HSE06//r2SCAN+rVV10 predicts that the reaction HCl(g) → HCl(surface, split or whole) on Ge(110), with one H on each top Ge atom, after adsorbing 2.2 HCl per nm² (1.36 nm² cell) (remark: r2SCAN+rVV10 missed its lab check on metals; a rebuilt layer, which a real surface needn't reach) has an average ΔE of reaction over the coverage range from zero to the present coverage of -0.14 eV and an average reaction energy from 1.5 per nm² to this coverage of -0.28 eV.

HSE06//r2SCAN+rVV10 gives the reaction 1/2 Cl2(g) → Cl(surface) on initially bare Si(111), with adatoms and rest atoms (2×2), after adsorbing 1.3 Cl per nm² (1.53 nm² cell) (remark: r2SCAN+rVV10 missed its lab check on metals) an average ΔE of reaction over the coverage range from zero to the present coverage of -2.63 eV.

rev-vdW-DF2//r2SCAN+rVV10 predicts that the reaction Br(g) → Br(surface) on initially bare Nb(110), after adsorbing 1.1 Br per nm² (0.92 nm² cell) (remark: r2SCAN+rVV10 missed its lab check) has an average ΔE of reaction over the coverage range from zero to the present coverage of -4.43 eV.